DFT results

When AgHf(BO₃)₂ (space group No. 15) is calculated with r²SCAN shifted to the HSE06 gap, the calculated absorption onset relative to the band gap is 0.07 eV, the energy at which direct absorption first reaches 10 per micrometre is 1.90 eV and the limiting efficiency of a 0.5-micrometre-thick solar cell based on the direct absorption spectrum is 23.7 %.

We ran r²SCAN shifted to the HSE06 gap + SOC on RbYbI3 (space group Pnma) and found that its calculated absorption onset relative to the band gap is 0.00 eV, its energy at which direct absorption first reaches 10 per micrometre is 3.33 eV, its absorption coefficient at 589 nm from direct transitions is 0.00 per μm and its limiting efficiency of a 0.5-micrometre-thick solar cell based on the direct absorption spectrum is 10.1 %.

When TlAgCu₂F₈ (space group No. 97) is calculated with r²SCAN shifted to the HSE06 gap, the calculated absorption onset relative to the band gap is 0.28 eV, the energy at which direct absorption first reaches 10 per micrometre is 2.67 eV, the absorption coefficient at 589 nm from direct transitions is 0.00 per μm and the limiting efficiency of a 0.5-micrometre-thick solar cell based on the direct absorption spectrum is 9.0 %.

When Na₂TlMnCl₆ (space group No. 146) is calculated with r²SCAN+U+rVV10 shifted to the HSE06 gap, the calculated absorption onset relative to the band gap is 0.24 eV, the energy at which direct absorption first reaches 10 per micrometre is 1.36 eV, the absorption coefficient at 589 nm from direct transitions is 7.4 per μm and the limiting efficiency of a 0.5-micrometre-thick solar cell based on the direct absorption spectrum is 20.3 %.

We ran r²SCAN shifted to the HSE06 gap on YSc₃C₂S₂ (space group No. 156) and found that its calculated absorption onset relative to the band gap is 0.72 eV, its energy at which direct absorption first reaches 10 per micrometre is 1.36 eV, its absorption coefficient at 589 nm from direct transitions is 18 per μm and its limiting efficiency of a 0.5-micrometre-thick solar cell based on the direct absorption spectrum is 7.8 %.

When Co₂Mn₃Ti(PO₄)₆ (space group No. 1) is calculated with r²SCAN+U shifted to the HSE06 gap, the calculated absorption onset relative to the band gap is 0.20 eV, the energy at which direct absorption first reaches 10 per micrometre is 2.43 eV, the absorption coefficient at 589 nm from direct transitions is 0.00 per μm and the limiting efficiency of a 0.5-micrometre-thick solar cell based on the direct absorption spectrum is 13.2 %.

When Ca₄SiN₄ (space group No. 14) is calculated with r²SCAN shifted to the HSE06 gap, the calculated absorption onset relative to the band gap is 0.38 eV, the energy at which direct absorption first reaches 10 per micrometre is 3.33 eV, the absorption coefficient at 589 nm from direct transitions is 0.00 per μm and the limiting efficiency of a 0.5-micrometre-thick solar cell based on the direct absorption spectrum is 6.8 %.

When C₆H₁₀N₂O₄ (space group No. 72) is calculated with r²SCAN+rVV10 shifted to the HSE06 gap, the calculated absorption onset relative to the band gap is 0.11 eV, the energy at which direct absorption first reaches 10 per micrometre is 3.01 eV, the absorption coefficient at 589 nm from direct transitions is 0.00 per μm and the limiting efficiency of a 0.5-micrometre-thick solar cell based on the direct absorption spectrum is 13.6 %.